First-principles data

* gaseous Al(CH2tBu)Cl2, name: dichloro(neopentyl)aluminium: binary-encounter-Bethe (BEB) theory on G0W0 levels//ωB97X-D3(BJ) (remark: not checked against measurements) electron energy at the peak of the ionization cross section 70 eV
* Hf2Si2O5N2 glass, reaction Si-N + H2 → Si-H + H-N of one molecule with one Si-N bond, at one 1.68 Å bond picked for a low transition state, with the attacked Si bonded to 2 O and 2 N, and the leaving N to 2 Si and 1 Hf at angles of 121° and 128° to the bond, at the transition state: r2SCAN+rVV10 (remark: a learned potential made the glass; other bonds change too; the attacked bond doesn't fully break) imaginary wavenumber with the rest of the glass held still 1079 cm-1, distance from the attacked Si to the leaving N 1.71 Å, distance from the attacked Si to the molecule's attacking H 2.65 Å, distance from the molecule's attacking H to the transferred H 1.17 Å, distance from the leaving N to the transferred H 1.20 Å
* α-cristobalite SiO2(101) with a single-silanol density of 4.9 nm⁻², band of the bend of OH bonded to Si and Zr (one mode per cell) at the reacting site after the step O-SiMe3* + ZrCl4 → O-ZrCl3* + SiMe3Cl (earlier: SiMe3(NMe2) binds at O-H and loses NMe2 as HNMe2), cell area 1.6 nm²: PBEsol (remark: not checked against measurements; the product may have lower forms; rough, from few k-points) infrared intensity (per cell, summed over both in-plane directions) 120 km/mol
* wurtzite GaN (space group P63mc), Li on Ga's site next to Mn on Ga's site, charge +1, spin 1/2, about Cs symmetry, nucleus: Ga with 4 N at 1.93 to 2.02 Å, 3.2 Å from the atom with the most spin, mean of 2 alike: HSE06 (remark: the ground state is unsure; may not be the lowest state of this charge; may be spin-contaminated) quadrupole coupling eQVzz/h of ⁶⁹Ga 21.7 MHz, field-gradient asymmetry η 0.16, net spin on the atom (in its Voronoi cell) 0.008 electrons, net s spin on the atom (in its PAW sphere) 0.003 electrons, net p spin on the atom (in its PAW sphere) 0.006 electrons
* the gas-phase reaction Hf(CH3O)(MeCp)2(CH3) + cyclo[OSiH2OSiH2OSiH2] → Hf(OSiH2OSiH2OSiH2CH3)(CH3O)(MeCp)2, second reactant: a molecular model of a siloxane ring of three Si; surface modeled: silica: ωB97M-V//ωB97X-D3(BJ) Eckart tunneling factor at the highest transition state (100 °C) 1, Eckart tunneling factor at the highest transition state (200 °C) 1, Eckart tunneling factor at the highest transition state (300 °C) 1, Eckart tunneling factor at the highest transition state (400 °C) 1
* the gas-phase protolysis PtH2(CH3)Cp + H2 → PtH3Cp + CH4: r2SCAN-D4//ωB97X-D3(BJ) (remark: the same calculation in ωB97M-V missed its lab check on transition metals' reaction enthalpies) reaction enthalpy at 298 K -81.8 kJ/mol
* interstitial H in amorphous In-Mg-Zn oxide (In:Mg:Zn = 3:1:2), mean over sites: HSE06 (remark: a learned potential made the glass; not checked against measurements) lowest single-hop barrier (charge +1, the proton moves to another O) 0.53 eV
* α-aluminium oxide (space group R-3c), substitutional Ga on the Al site complexed with substitutional F on the O site (Ga_Al–F_O), charge 0, spin 1/2, about C1 symmetry, nucleus: Al with 6 O at 1.82 to 1.99 Å, 3.62 Å from the atom with the most spin: HSE06 (remark: this charge is never the stable one; the isotropic part lacks core polarization) principal ²⁷Al hyperfine value (smallest in size) 11.4 MHz, principal ²⁷Al hyperfine value (middle in size) 11.7 MHz, principal ²⁷Al hyperfine value (largest in size) 13.9 MHz